TaSn<sub>3</sub>S<sub>6</sub>Se<sub>2</sub> (space group Pm) by rVV10 → calculated VBM–CBM gap 0.0 eV
WMoNi2 (space group P4/mmm) by PBEsol → average DOS within approximately ±0.4 eV of the Fermi level 0.960 states/eV per atom
Ba<sub>4</sub>AlInSn<sub>2</sub>As<sub>2</sub> (space group Pm) by MACE-MPA-0 (machine-learned potential) → E<sub>form</sub> -0.7 eV/atom
Ti<sub>6</sub>CO<sub>2</sub> (space group Pnnm), V<sub>Ti</sub><sup>×</sup> defect (site 1 of 2), 36-atom cell, from the pure elements by SOGGA (remark: doubtful: it includes the strain energy of another functional's geometry) → energy of formation 3.7 eV
ZrPdAg (11-20) surface (space group P6<sub>3</sub>/mmc), 9.4 Å film by SCAN+rVV10 (remark: doubtful: it includes the strain energy of another functional's geometry) → surface energy per unit area 1.7 J/m²
TaPdTe<sub>5</sub> (space group Cmcm) by r2SCAN+D3(BJ) → average volume per atom 28 Å³/atom
LaIrAl (space group Pnma), V<sub>Al</sub><sup>×</sup> defect, 24-atom cell by rMS-RPBEl → average DOS within approximately ±0.4 eV of the Fermi level 0.618 states/eV per atom
BiSb<sub>2</sub>Te<sub>3</sub> (space group P-3m1), V<sub>Te</sub><sup>×</sup> defect (next to 3 Sb), 48-atom cell, from the pure elements by rVV10 → energy of formation 1.7 eV